First-principles data

ωB97M-V/SMD//B3LYP-D4 predicts that the transition state in the aqueous oxidation of the Ge-H bond of GeH2(GeH3)-H (a cluster model of germanium) by H2O2 (3 further explicit waters, etchant at 1 mol/L, one-step oxidation; at this point: Ge-O forms, H-O forms, Ge-H breaks, O-O breaks and 4 H transfers) (remark: probably too high, as this functional overestimates saddles with a long O-O bond) has a Ge-H Wiberg bond order (bond to the leaving group) of 0.59, an intrinsic atomic orbital charge on the central Ge of 0.34 e, an intrinsic atomic orbital charge on the leaving H of 0.05 e and a Ge-O Wiberg bond order (forming bond) of 0.13.
r2SCAN+rVV10 predicts that Sn_6 on the α-cristobalite SiO2(101) surface, surface F concentration 4.9 nm⁻² (lowest heaped or upright form) has a shortest Sn-Sn distance within the cluster of 2.87 Å, a shortest distance to a surface F atom of 3.55 Å, a net Bader charge on the cluster of 0.11 e, a net Hirshfeld spin moment on the cluster of 0.0 μB and an adhesion energy against the free cluster frozen in this shape (positive if bound) of 0.49 eV.
r2SCAN+rVV10 predicts that Ga adatom on a free-standing 1H-WS2 monolayer containing a single top-layer S vacancy (remark: not checked against measurements) has a barrier to pass through the sheet from where it lands (from above) of 5.59 eV and a barrier to pass through the sheet from where it lands (from below) of 5.07 eV.
transition-state theory on rev-vdW-DF2//r2SCAN+rVV10 predicts that the reaction O-H* + MoCl5 → O-MoCl4* + HCl at a full inhibitor layer of butylphosphonic acid (bound by BuPO3H2 + OH* → PC4H10O3* + H2O; 5.6 per nm²), less one molecule per cell, on Cu2O(100) with 5.6 bridging OH/nm² (model of native copper oxide) (1.43 nm² cell, gas at 10 Pa) (remark: not checked against measurements; a higher saddle may lie on the way; a surface atom is drawn up, over an unknown barrier; an unconfirmed saddle; the reference layer relaxed to a lower form; with estimated vibrations) has a log10 of the reaction probability per collision (400 °C) of -9.4.
r2SCAN + T-matrix and Boltzmann transport gives W_Ga in monoclinic Ga2O3 (octahedral Ga site, charge +3, no free-carrier scattering, averaged over directions) (remark: this method missed its lab check on dopants that give free carriers; the defect's scattering is probably a little low; the change in the bonds probably reaches beyond the atoms calculated) a threshold defect concentration (lowering the lattice thermal conductivity at 300 K by 10%) of 9.4e+18 cm⁻³ and a threshold defect concentration (lowering the lattice thermal conductivity at 300 K by 50%) of 1.6e+20 cm⁻³.
DFT-r2SCAN gives Br_i in Al2 Cu1 (space group I4/mcm) (most stable site, Br next to 4 Al and 4 Cu, host Al displaced off the lattice sites, Br taken from Br2 gas) (remark: not checked against measurements; the small cell strains the interstitial, raising its energy) a solution energy (without zero-point energy) of 2.55 eV and a solution energy (with zero-point energy) of 2.57 eV.
r2SCAN+rVV10 predicts that non-polar orthorhombic (Pbcn) Hf0.5Zr0.5O2 with Mo on 12.5% of the cation sites and compensating vacancies on 6.25% of the cation sites (stress-free, one quasi-random Zr14Hf12Mo4O64 cell) has an effective coordination number of Mo of 5.0, a mean bond length of Mo of 1.870 Å, an effective coordination number of Hf of 6.1, a mean bond length of Hf of 2.100 Å, an effective coordination number of Zr of 5.9 and a mean bond length of Zr of 2.110 Å.
LC-ωPBE-D3(BJ)/SMD//B3LYP-D4 with no outer waters gives the aqueous conversion of [NbO(HPO4)(OH)2(H2O)]⁻ (distorted octahedral, singlet, ligand bound by 2 phosphoryl O, protonated at phosphoryl O) to [NbO(HPO4)(OH)2]⁻ (square pyramidal, singlet, ligand bound by 2 phosphoryl O, protonated at phosphoryl O) (balanced by liquid water; ligand, in any protonation state: phosphate) (remark: not checked against measurements) a standard Gibbs energy change at 25 °C of -0.4 kJ/mol.
PBEsol on r2SCAN geometries predicts that interstitially incorporated Sn in amorphous Ru50Ta50 (relaxed from the largest voids, mean over sites) (remark: not checked against measurements; a learned potential made the glass) has a solution energy (against bulk Sn) of 0.44 eV.
DD-PBE0 on HSE06 geometries predicts that Pt_Si in Si (charge +1, spin 1/2, about C3v symmetry, nucleus: Pt with 4 Si at 2.36 to 2.37 Å, part of the defect, 2.37 Å from the atom with the most spin) (remark: transition-metal guests' couplings missed their lab check; the orbital term is left out, and may be large) has an axial ¹⁹⁵Pt hyperfine coupling b (A∥ = a + 2b) of 254 MHz.
DFT-r2SCAN gives W_Ga in As1 Ga1 a Bader charge of the W atom (defect charge +1) of 0.99 e and a Bader charge of the W atom (defect charge -1) of 0.75 e.
ωB97M-V//ωB97X-D3(BJ) predicts that the gas-phase dissociation ReO(OMe)⁺ → ReO⁺ + OCH3 (remark: not checked against measurements; a ground state's spin is unsure) has a dissociation energy at 0 K of 5.02 eV.
ωB97M-V//ωB97X-D3(BJ) gives gaseous CoHCl (name: chlorohydridocobalt) a Co 3d share of the extra electron's orbital in the relaxed anion of 65 %, a Co 4s share of the extra electron's orbital in the relaxed anion of 33 % and a root-mean-square radius of the extra electron's orbital in the relaxed anion of 1.3 Å.
DFT-HSE06 gives interstitial H near the interface of Si3N4 on Si(001) (4.3 Å into the amorphous Si3N4 from interface 2, bonded to 1 N at charge +1, bonded to 1 Si at charge -1) (remark: one site in one model; this method missed its lab check) an isotropic H-1 hyperfine coupling of the atom with the most spin (charge state 0) of 731.0 MHz.
DFT-r2SCAN predicts that an O atom (bonded to 1 In and 2 Ga; 2.98 Å from the defect) at an O vacancy holding one H (charge -1; as H on metal; the missing O was bonded to 1 Ga and 2 Zn; nearest metals Ga at 1.8 Å, Zn at 2.3 Å, Zn at 2.7 Å, In at 3.1 Å and Ga at 3.8 Å) in low-density amorphous structure of InGaZnO4 at 4.75 grams per cubic centimetre (remark: not checked against measurements; a learned potential made the glass; metals trap two of the electrons, and in HSE06 such forms are almost never as stable as charge +1; without the cell's charged background, about 0.2 eV higher per unit of positive charge; with the core hole its sign may differ) has an initial-state O 1s binding-energy shift (relative to its element's mean in the defect-free film) of 0.33 eV and an initial-state O 1s binding-energy shift (relative to the same atom without the defect) of 0.20 eV.
r2SCAN-D4//ωB97X-D3(BJ) gives the gas-phase dissociative ionization e⁻ + Mo(MeCp)(CO) → Mo(CO)⁺ + MeCp + 2 e⁻ (remark: not checked against measurements; a ground state's spin is unsure) a thermochemical threshold energy at 0 K of 10.42 eV.
DFT-r2SCAN predicts that w-GaN:Sc with Sc at 25% of cation sites ((0001) film at +1% biaxial strain, one quasi-random Ga36Sc12N48 cell, single domain) (remark: the same calculation in r2SCAN+rVV10 missed its lab check) has a piezoelectric constant d33,f of a clamped film (along its normal) of 6.86 pm/V.
RPBE gives a lone Al ad-atom on Ni(111) (remark: the same calculation in r2SCAN+rVV10 missed its lab check on metal adatoms) an adsorption energy from the free atom (negative if bound) of -3.489 eV.
PBE0-D3(BJ)//ωB97X-D3(BJ) gives bond breaking in a free AlI molecule to give neutral Al and I atoms (remark: not checked against measurements) a bond dissociation energy at 0 K of 3.67 eV.
transition-state theory on optB88-vdW//r2SCAN+rVV10 gives (2,4-dimethylpentadienyl)(ethylcyclopentadienyl)ruthenium adsorbed on a full inhibitor layer of pyridine (bound by pyridine → C5H4N* + ½ H2; 4.5 per nm²), less one molecule per cell, on bare TiN(100) slab (1.78 nm² cell, gas at 10 Pa) (remark: not checked against measurements; its electronic state is in doubt; with estimated vibrations) a log10 of the equilibrium fractional coverage by the intact molecule, ignoring reactions (250 °C) of -7.5.
rev-vdW-DF2 gives the sublimation Ta2Br10(s) → Ta2Br10(g) (molecular crystal, space group C2/m, 3 formula units per primitive cell) (remark: this method missed its lab check on differences between like compounds; this functional's sublimation energies depend on the pseudopotentials) a static sublimation energy (no vibrations) of 151.9 kJ/mol, a sublimation enthalpy at 298 K of 146.9 kJ/mol, an energy to separate the crystal into unrelaxed molecules of 152.7 kJ/mol and an energy change of a free molecule on relaxing from its shape in the crystal of -0.7 kJ/mol.
r2SCAN+rVV10//rev-vdW-DF2 predicts that CH3CCHCCH2 adsorbate on PtSi(011) with Si termination, indexed with axes b < a < c (remark: the same calculation in rev-vdW-DF2 missed its lab check) has a formation energy (against CH4(g) and H2(g)) of 4.66 eV.
r2SCAN+rVV10//rev-vdW-DF2 predicts that the reaction SiClOCH(CH2N(CH3)2)(CH3)* → dmap* + SiCl* on Ni/Si-terminated NiSi(111) (dmap: 1-dimethylamino-2-propoxide) (remark: not checked against measurements) has a reaction energy (each species adsorbed separately) of -0.65 eV.
r2SCAN+rVV10 predicts that Mg-substituted anatase TiO2 with 2 Mg on the Ti sublattice and 2 vacancies on the O sublattice per 8 f.u. (lowest arrangement found, stress-free, space group P21) (remark: not checked against measurements; the anatase cell is probably only metastable; the anatase cell is partly reconstructed) has an effective coordination number of Mg of 5.4, a largest displacement of Mg from its ideal site of 1.22 Å and a largest displacement of O from its ideal site of 1.39 Å.
r2SCAN+rVV10 gives an uncharged 180° domain wall in an SnS-type monolayer of GeSe (started on a row with an upper metal, two walls per 6 cells) (remark: not checked against measurements; the wall may be at a saddle, and functionals differ widely) a wall energy (negative if stripes are preferred) of 178.65 meV/Å and a peak polar displacement between the walls as a share of the uniform layer's of 1.05.
r2SCAN-D4//ωB97X-D3(BJ) gives the gas-phase dissociative electron attachment e⁻ + Ru(CO)3(PMe3) → Ru(CO)3⁻ + PMe3 (remark: not checked against measurements) a thermochemical threshold energy at 0 K of 0.24 eV.
RPBE//rev-vdW-DF2 predicts that Si atom adsorbed on the Al/Rh-terminated (110) surface of RhAl (remark: the same calculation in rev-vdW-DF2 missed its lab check) has a formation energy (against SiH4(g) and H2(g)) of -0.15 eV.
binary-encounter-Bethe (BEB) theory on Hartree-Fock orbitals with an ωB97M-V threshold gives gaseous Fe(CO)4(CNMe) (name: tetracarbonyl(methyl isocyanide)iron) (remark: not checked against measurements; its ionization threshold is unsure; Hartree-Fock's electronic state may differ from DFT's) a total electron-impact ionization cross section at 8 eV of 0.133 Å², a total electron-impact ionization cross section at 10 eV of 0.584 Å², a total electron-impact ionization cross section at 12 eV of 0.997 Å², a total electron-impact ionization cross section at 15 eV of 1.73 Å², a total electron-impact ionization cross section at 20 eV of 4.26 Å² and a total electron-impact ionization cross section at 30 eV of 10.2 Å².
RPBE + transition-state theory with r2SCAN vibrations predicts that the Al vacancy on Al-terminated D513 Ni2Al3(10-10) (ideal cut, lowest-energy termination) (remark: the same calculation in r2SCAN missed its lab check on pure metals' adatoms) has a log10 of the defect's own diffusion coefficient in cm²/s at 300 °C (across [010]) of -16.3, a log10 of the surface mass-transport diffusivity δD in cm³/s at 100 °C (across [010], stoichiometric crystal) of -40.9, a log10 of the surface mass-transport diffusivity δD in cm³/s at 300 °C (across [010], stoichiometric crystal) of -29.4 and a log10 of the surface mass-transport diffusivity δD in cm³/s at 400 °C (across [010], stoichiometric crystal) of -26.2.
RPBE//r2SCAN+rVV10 predicts that the reaction Ru(EtCp)2 → C14H17Ru* + H* (dissociative adsorption) on Ru(0001) with O adatoms occupying one in four hcp hollows in a (2×2) array (1.01 nm² cell) (remark: r2SCAN+rVV10 missed its lab check on barriers) has an activation barrier (from the adsorbed state) of 1.11 eV, a transition-state energy (relative to the separated reactants) of 1.63 eV, a reverse barrier of 0.11 eV and an overall barrier (largest rise from any state to a later one) of 1.63 eV.
PBE0-D3(BJ)/SMD//B3LYP-D4 predicts that the aqueous cleavage of the Sc-O bond of Sc(OH)2(H2O)-OSc(OH)2(H2O) (a cluster model of Sc2O3) by F⁻ (3 further explicit waters, etchant at 1 mol/L, a path on which the metal first binds the new group) (remark: this method missed its lab check; the metal has fewer neighbors than in many solids, so may react far more easily than its film; the metal may hold too few waters; ωB97M-V's barriers on metals are below measured ones; forms with a further bridge, which can be much lower, were left out) has a Gibbs energy barrier at 25 °C (largest rise from the reactants or any minimum reached first) of 39.1 kJ/mol and a log10 of the Eyring rate per bond in s⁻¹ (25 °C, 1 mol/L of etchant) of 5.9.
PBEsol ΔSCF on r2SCAN+rVV10 geometries predicts that a Ti atom (bonded to 4 N, and to N of the surface) of intact adsorbed Ti(NMe2)4 on amorphous Si3N4 with 4.3 NH2 and 4.3 NH per nm² (coverage 0.86 per nm²) (remark: its lab check passed, but had no case like this; one small patch, and a learned potential made the glass; the surface is metastable, as it has a lower form; partly dissociated, with a bond stretched by over 18%; its calibration, in a metal, may not carry over; a bond of the surface opens; less sure, as electrons probably drifted into a level that the hole pulls down; less sure for a transition metal in a compound) has a core-level Ti 2p3/2 binding energy (from the vacuum level of the adsorbate-free surface, calibrated to one measured line) of 460.03 eV.